1. amorphous SiO2 with 4.1 OH per nm², reaction [C4H9O3P]H* + RuCp2 → [C4H9O3P]Ru(C5H5)* + CpH (RuCp2 = bis(cyclopentadienyl)ruthenium) at a full inhibitor layer of butylphosphonic acid (bound by BuPO3H2 + OH* → PC4H10O3* + H2O; 3.4 per nm²), 1.45 nm² cell: rev-vdW-DF2//r2SCAN+rVV10 (remark: not checked against measurements; one patch of a glass that a learned potential made; the slab has a lower form) transition-state energy relative to the separated reactants 1.99 eV, activation barrier from the adsorbed state 2.72 eV, reaction energy with the products still adsorbed, referenced to the separated reactants 0.79 eV, reaction energy including product desorption, relative to the separated reactants 1.73 eV